DFT results

According to DFT (r2SCAN), francium radium americium oxide (Fr₂RaAm₂O₇) (I4/mmm) has a DOS effective mass m_d* of the conduction band of 19 m₀, a conduction-band effective DOS at room temperature of 2e+21 cm^-3, an E(next same-spin CB) − E(lowest CB) of 0.00 eV, a valence-band hole effective mass of 4.9 m₀, a hole density-of-states effective mass of 9.9 m₀ and an effective density of states in the valence band at room temperature of 7.8e+20 cm^-3.
According to DFT (r2SCAN), AlGeP (P3m1) has a DOS effective mass m_d* of the conduction band of 1.3 m₀, a conduction-band effective DOS at room temperature of 3.5e+19 cm^-3, an E_CB2 − E_CB1 of 0.39 eV, a valence-band hole effective mass of 0.39 m₀, a hole density-of-states effective mass of 1.1 m₀ and an effective density of states in the valence band at room temperature of 2.8e+19 cm^-3.
At the r2SCAN+rVV10 level, Na₂RbSbBr₆ (R3) shows a DOS effective mass m_d* of the conduction band of 9.1 m₀, a conduction-band effective DOS at room temperature of 6.9e+20 cm^-3, an E_CB2 − E_CB1 of 0.03 eV, a valence-band hole effective mass of 10 m₀, a hole density-of-states effective mass of 15 m₀ and an effective density of states in the valence band at room temperature of 1.4e+21 cm^-3.
According to r2SCAN+rVV10, Hg₃GeO₂F₆ (P-3m1) has a DOS effective mass m_d* of the conduction band of 0.63 m₀, a conduction-band effective DOS at room temperature of 1.3e+19 cm^-3, an E_CB2 − E_CB1 of 3.92 eV, a valence-band hole effective mass of 4.2 m₀, a hole density-of-states effective mass of 4.9 m₀ and an effective density of states in the valence band at room temperature of 2.7e+20 cm^-3.
At the r2SCAN+rVV10 level, PuTlGeS₄ (P-1) shows a DOS effective mass m_d* of the conduction band of 8.1 m₀, a conduction-band effective DOS at room temperature of 5.8e+20 cm^-3, an E(next same-spin CB) − E(lowest CB) of 0.09 eV, an E_CBM(opposite spin) − E_CBM of 0.71 eV, a valence-band hole effective mass of 29 m₀ and a hole density-of-states effective mass of 9.2 m₀.
At the r2SCAN+rVV10 level, Cd₄TeSe₃ (R3m) shows a DOS effective mass m_d* of the conduction band of 0.091 m₀, a conduction-band effective DOS at room temperature of 6.8e+17 cm^-3, an E_CB2 − E_CB1 of 1.29 eV, a valence-band hole effective mass of 0.78 m₀, a hole density-of-states effective mass of 1.9 m₀ and an effective density of states in the valence band at room temperature of 6.6e+19 cm^-3.
At the DFT (r2SCAN) level, praseodymium aluminum hydride (PrAlH₆) (R-3m) shows a DOS effective mass m_d* of the conduction band of 0.39 m₀, a conduction-band effective DOS at room temperature of 6e+18 cm^-3, an E_CB2 − E_CB1 of 1.28 eV, a valence-band hole effective mass of 0.80 m₀, a hole density-of-states effective mass of 2.2 m₀ and an effective density of states in the valence band at room temperature of 8.4e+19 cm^-3.
At the DFT (r2SCAN) level, HfAgGeO₅ (C2/c) shows a DOS effective mass m_d* of the conduction band of 12 m₀, a conduction-band effective DOS at room temperature of 1.1e+21 cm^-3, an E(next same-spin CB) − E(lowest CB) of 0.00 eV, a valence-band hole effective mass of 8.5 m₀, a hole density-of-states effective mass of 9.4 m₀ and an effective density of states in the valence band at room temperature of 7.2e+20 cm^-3.
At the r2SCAN+U level, potassium magnesium chromium fluoride (K₂MgCrF₆) (I4/mmm) shows a DOS effective mass m_d* of the conduction band of 5.0 m₀, a conduction-band effective DOS at room temperature of 2.8e+20 cm^-3, an E(next same-spin CB) − E(lowest CB) of 2.25 eV, an E_CBM(opposite spin) − E_CBM of 0.90 eV, a valence-band hole effective mass of 22 m₀ and a hole density-of-states effective mass of 16 m₀.
At the r2SCAN+rVV10 level, C10H12Cl2N2 (P21/c) shows a DOS effective mass m_d* of the conduction band of 9.0 m₀, a conduction-band effective DOS at room temperature of 6.8e+20 cm^-3, an E_CB2 − E_CB1 of 0.00 eV, a valence-band hole effective mass of 3.9 m₀, a hole density-of-states effective mass of 9.9 m₀ and an effective density of states in the valence band at room temperature of 7.9e+20 cm^-3.
At the r2SCAN+U level, Na2MnGaF7 (P3121) shows a DOS effective mass m_d* of the conduction band of 0.55 m₀, a conduction-band effective DOS at room temperature of 1e+19 cm^-3, an E(next same-spin CB) − E(lowest CB) of 0.30 eV, a hole density-of-states effective mass of 19 m₀, an effective density of states in the valence band at room temperature of 2.1e+21 cm^-3 and a valence-band separation E_v1 − E_v2 within the VBM spin channel of 0.01 eV.
According to r2SCAN+U, U₂O₂Cl₄F (Cmmm) has a DOS effective mass m_d* of the conduction band of 9.0 m₀, a conduction-band effective DOS at room temperature of 6.8e+20 cm^-3, an E(next same-spin CB) − E(lowest CB) of 0.98 eV, a valence-band hole effective mass of 3.9 m₀, a hole density-of-states effective mass of 8.4 m₀ and an effective density of states in the valence band at room temperature of 6.1e+20 cm^-3.
At the DFT (r2SCAN) level, K₂SiO₂N₂H₄ (P2₁/c) shows a DOS effective mass m_d* of the conduction band of 0.48 m₀, a conduction-band effective DOS at room temperature of 8.4e+18 cm^-3, an E_CB2 − E_CB1 of 1.47 eV, a valence-band hole effective mass of 16 m₀, a hole density-of-states effective mass of 17 m₀ and an effective density of states in the valence band at room temperature of 1.8e+21 cm^-3.
At the r2SCAN+rVV10 level, AmAtF (P4/nmm) shows a DOS effective mass m_d* of the conduction band of 0.22 m₀, a conduction-band effective DOS at room temperature of 2.7e+18 cm^-3, an E(next same-spin CB) − E(lowest CB) of 0.40 eV, a hole density-of-states effective mass of 42 m₀, an effective density of states in the valence band at room temperature of 6.7e+21 cm^-3 and a valence-band separation E_v1 − E_v2 within the VBM spin channel of 0.00 eV.
At the r2SCAN+rVV10 level, C₂H₉B₃Cl₂N₄ (P-1) shows a DOS effective mass m_d* of the conduction band of 1.7 m₀, a conduction-band effective DOS at room temperature of 5.6e+19 cm^-3, an E_CB2 − E_CB1 of 0.05 eV, a valence-band hole effective mass of 5.9 m₀, a hole density-of-states effective mass of 8.5 m₀ and an effective density of states in the valence band at room temperature of 6.2e+20 cm^-3.
At the r2SCAN+rVV10 level, Mg3CdTe4 (P-4m2) shows a DOS effective mass m_d* of the conduction band of 0.19 m₀, a conduction-band effective DOS at room temperature of 2e+18 cm^-3, an E_CB2 − E_CB1 of 0.53 eV, a valence-band hole effective mass of 0.93 m₀, a hole density-of-states effective mass of 2.3 m₀ and an effective density of states in the valence band at room temperature of 8.8e+19 cm^-3.